DFT results

compound & symmetry & theory & result \\
\hline
VSbS3 & Pnma & r2SCAN+rVV10 & shortest V–S bond length 2.29 Å; shortest Sb–S bond length 2.51 Å \\
C$_5$H$_{12}$AlN & P2$_1$/c, no. 14 & r2SCAN+rVV10 & dE_g/dP -235 meV/GPa; computed V(dE_g/dV) 2.14 eV; computed volume deformation potential of the minimum direct band gap 1.59 eV; bulk modulus 9.1 GPa \\